[r²SCAN on HSE06 geometries] α-Al2O3, Mo substitutional on Al (Mo_Al), charge -1, spin 1, about C3 symmetry, nucleus: Al with 6 O at 1.80 to 1.99 Å, 3.49 Å from the atom with the most spin, mean of 3 alike (remark: the isotropic part lacks core polarization): isotropic ²⁷Al hyperfine coupling a = 9.11 MHz, axial ²⁷Al hyperfine coupling b (A∥ = a + 2b) = 0.75 MHz
[HSE] wurtzite AlN, vacant Al site next to a Zr substitutional on Al (Va_Al–Zr_Al), charge +1, spin 3/2, about Cs symmetry, nucleus: Al with 4 N at 1.85 to 1.89 Å, 3.83 Å from the atom with the most spin, mean of 2 alike (remark: the ground state is unsure; the isotropic part lacks core polarization): isotropic ²⁷Al hyperfine coupling a = -8.68 MHz, axial ²⁷Al hyperfine coupling b (A∥ = a + 2b) = 0.51 MHz